Computed values

## RuAl (space group Pm-3m), Ta migration by the vacancy mechanism, starting from Ta on Ru's site and a vacancy of Ru, whose lowest pair has Ta moved to Al's site
optB86b-vdW on r²SCAN geometries results
remark: not checked against measurements; the host rearranges differently round the pair and the lone vacancy
solute-vacancy binding energy (positive if they attract): 0.68 eV

## IrAl (space group Pm-3m), Si migration by the vacancy mechanism, on Ir's site, paired with a vacancy of Ir
optB86b-vdW on r²SCAN geometries results
remark: not checked against measurements
solute-vacancy binding energy (positive if they attract): 0.07 eV

## OsAl (space group Pm-3m), Pd diffusion by exchange with a vacancy, substituting for Os, as a complex with a vacant Os site
optB86b-vdW on r²SCAN geometries results
remark: not checked against measurements
solute-vacancy binding energy (positive if they attract): 0.20 eV

## zirconium boride (space group P6/mmm), Si diffusion by exchange with a vacancy, substituting for Zr, as a complex with a vacant Zr site
PBEsol on r²SCAN geometries results
remark: not checked against measurements; may not be converged with the cell's size
solute-vacancy binding energy (positive if they attract): 0.94 eV

## columbium carbide (space group Fm-3m), Pt diffusion by exchange with a vacancy, substituting for Nb, as a complex with a vacant Nb site
r2SCAN meta-GGA results
remark: not checked against measurements
solute-vacancy binding energy (positive if they attract): 0.39 eV

## rhodium aluminide (space group Pm-3m), Ca diffusion by exchange with a vacancy, substituting for Rh, as a complex with a vacant Rh site
optB86b-vdW on r²SCAN geometries results
remark: not checked against measurements; may not be converged with the cell's size
solute-vacancy binding energy (positive if they attract): 0.25 eV

## moly disilicide (space group I4/mmm), Mn diffusion by exchange with a vacancy, substituting for Mo, as a complex with a vacant Mo site
optB86b-vdW on r²SCAN geometries results
remark: not checked against measurements; may not be converged with the cell's size
solute-vacancy binding energy (positive if they attract): 0.13 eV

## vanadium aluminium carbide (space group P6<sub>3</sub>/mmc), Rh diffusion by exchange with a vacancy, substituting for Al, as a complex with a vacant Al site
optB86b-vdW on r²SCAN geometries results
remark: not checked against measurements
solute-vacancy binding energy (positive if they attract): -0.08 eV

## TiAl3 (space group I4/mmm), Sc migration by the vacancy mechanism, on Al's site, paired with a vacancy of Al
r2SCAN meta-GGA results
remark: not checked against measurements; the host rearranges differently round the pair and the lone vacancy; in the lowest pair an atom of Ti has filled the Al vacancy and left its own site empty
solute-vacancy binding energy (positive if they attract): 0.82 eV

## tantalum diboride (space group P6/mmm), Ti diffusion by exchange with a vacancy, substituting for Ta, as a complex with a vacant Ta site
RPBE on r²SCAN geometries results
remark: not checked against measurements
solute-vacancy binding energy (positive if they attract): -0.02 eV

## niobium trialuminide (space group I4/mmm), Na diffusion by exchange with a vacancy, substituting for Al, as a complex with a vacant Al site
optB86b-vdW on r²SCAN geometries results
remark: not checked against measurements
solute-vacancy binding energy (positive if they attract): -0.09 eV

## iridium(IV) oxide (space group P4<sub>2</sub>/mnm), Be diffusion by exchange with a vacancy, substituting for Ir, as a complex with a vacant Ir site
r2SCAN meta-GGA results
remark: not checked against measurements; a structure wasn't relaxed in its final electronic state
solute-vacancy binding energy (positive if they attract): 0.01 eV